Computed values

formula, space group, method, remark, ΔH_f [eV per atom]
NbFeAs, P-62m, HSE, not the ground state; doubtful: it includes the strain energy of another functional's geometry, -0.32
BaCuMnSe3, P21/m, r²SCAN, doubtful: it includes the strain energy of another functional's geometry, -1.11